With r2SCAN on HSE06 geometries, we obtain for beryllium incorporated on the aluminum sublattice in corundum (aluminum(III) oxide) (charge 0, spin 1/2, about C1 symmetry, nucleus: Al with 6 O at 1.85 to 1.97 Å, 3.35 Å from the atom with the most spin) a quadrupole coupling eQVzz/h of ²⁷Al of 1.68 MHz and a net spin on the atom (in its Voronoi cell) of -0.001 electrons.
Calculations on titanium incorporated on the aluminum sublattice in wurtzite aluminium nitride (charge -1, spin 1, about C3v symmetry, nucleus: Al with 4 N at 1.83 to 1.90 Å, 3.15 Å from the atom with the most spin, mean of 6 alike) with hybrid DFT (HSE06) yield a quadrupole coupling eQVzz/h of ²⁷Al of -4.28 MHz, a field-gradient asymmetry η of 0.54, a net spin on the atom (in its Voronoi cell) of 0.009 electrons, a net s spin on the atom (in its PAW sphere) of 0.002 electrons, a net p spin on the atom (in its PAW sphere) of 0.002 electrons and a net d spin on the atom (in its PAW sphere) of 0.001 electrons.